{"compound": "LaThBeSi3", "space_group": "#44", "method": "GGA-PBEsol", "ω_ln [meV]": 23.1, "λ⟨ω²⟩ [meV²]": 254}
{"compound": "Mg2CoH6", "space_group": "#225", "method": "GGA-PBEsol", "ω_ln [meV]": 79.0, "defect-free London length λ_L [nm]": 61, "superconducting coherence length in the clean limit [nm]": 21, "Fermi-surface variation of the superconducting energy gap Δ [%]": 13, "λ⟨ω²⟩ [meV²]": 8589}
{"compound": "ThZnGa", "space_group": "#187", "method": "GGA-PBEsol", "ω_ln [meV]": 9.4, "defect-free London length λ_L [nm]": 62, "superconducting coherence length in the clean limit [nm]": 103, "Fermi-surface variation of the superconducting energy gap Δ [%]": 42, "λ⟨ω²⟩ [meV²]": 96}
{"compound": "Ti2GaN", "space_group": "#194", "method": "GGA-PBEsol", "ω_ln [meV]": 28.5, "λ⟨ω²⟩ [meV²]": 376}
{"compound": "Ir3Be2Si", "space_group": "#164", "method": "r²SCAN", "ω_ln [meV]": 23.2, "electron–phonon coupling constant times mean square phonon energy in r2SCAN [meV²]": 167}
{"compound": "ScRhBi", "space_group": "F-43m", "method": "GGA-PBEsol", "ω_ln [meV]": 13.8, "defect-free London length λ_L [nm]": 55, "superconducting coherence length in the clean limit [nm]": 865, "λ⟨ω²⟩ [meV²]": 123}
{"compound": "Ti3NbCN3", "space_group": "#160", "method": "GGA-PBEsol", "ω_ln [meV]": 33.1, "defect-free London length λ_L [nm]": 41, "superconducting coherence length in the clean limit [nm]": 68, "Fermi-surface variation of the superconducting energy gap Δ [%]": 40, "λ⟨ω²⟩ [meV²]": 1153}
{"compound": "HfBeB", "space_group": "P-6m2", "method": "GGA-PBEsol", "ω_ln [meV]": 32.4, "defect-free London length λ_L [nm]": 40, "superconducting coherence length in the clean limit [nm]": 2756, "λ⟨ω²⟩ [meV²]": 842}